First-principles data

Task: estimate the r2SCAN+rVV10 result for K3Tl3MgBr8 (space group R-3m).
Answer: mean Bader charge (K) 0.84 e, mean Bader charge (Tl) 0.68 e, mean Bader charge (Mg) 1.72 e and mean Bader charge (Br) -0.78 e

Task: estimate the r2SCAN result for NbAu3 (space group P4/mmm).
Answer: mean Bader charge (Nb) 1.14 e and mean Bader charge (Au) -0.38 e

Q: What does r2SCAN+rVV10 give for Tl2GdP2S7 (space group C2/m)?
A: The mean Bader charge (Tl) is 0.70 e, the mean Bader charge (Gd) is 1.96 e, the mean Bader charge (P) is 1.52 e and the mean Bader charge (S) is -0.91 e.

Task: estimate the r2SCAN result for Zr2Rh5In (space group Pbam).
Answer: mean Bader charge (Zr) 1.72 e, mean Bader charge (Rh) -0.77 e and mean Bader charge (In) 0.38 e

Task: estimate the r2SCAN result for La2Co3Ru (space group Cm).
Answer: mean Bader charge (La) 1.12 e, mean Bader charge (Co) -0.42 e and mean Bader charge (Ru) -0.98 e

Task: estimate the r2SCAN+rVV10 result for Sr6IrBi2 (space group P-62m).
Answer: mean Bader charge (Sr) 1.22 e, mean Bader charge (Ir) -3.14 e and mean Bader charge (Bi) -2.10 e

Q: What does r2SCAN give for Sr2RuIrIn4 (space group Amm2)?
A: The mean Bader charge (Sr) is 1.35 e, the mean Bader charge (Ru) is -1.11 e, the mean Bader charge (Ir) is -1.52 e and the mean Bader charge (In) is -0.02 e.

Q: What does r2SCAN+rVV10 give for Cs2Tl2Sb (space group C2/c)?
A: The mean Bader charge (Cs) is 0.68 e, the mean Bader charge (Tl) is -0.22 e and the mean Bader charge (Sb) is -0.92 e.

Q: What does r2SCAN give for La6NiSn2 (space group Fm-3m)?
A: The mean Bader charge (La) is 0.89 e, the mean Bader charge (Ni) is -1.52 e and the mean Bader charge (Sn) is -1.91 e.

Task: estimate the r2SCAN+U result for K2SrCu(NO2)6 (space group Fmmm).
Answer: mean Bader charge (K) 0.92 e, mean Bader charge (Sr) 1.67 e, mean Bader charge (Cu) 1.08 e, mean Bader charge (N) 0.47 e and mean Bader charge (O) -0.62 e

Task: estimate the r2SCAN result for Zn4Ta2O9 (space group P-3c1).
Answer: mean Bader charge (Zn) 1.39 e, mean Bader charge (Ta) 2.97 e and mean Bader charge (O) -1.28 e

Q: What does r2SCAN give for Na2Ba3(CN2)4 (space group P2_1/c)?
A: The mean Bader charge (Na) is 0.88 e, the mean Bader charge (Ba) is 1.58 e, the mean Bader charge (C) is 1.61 e and the mean Bader charge (N) is -1.62 e.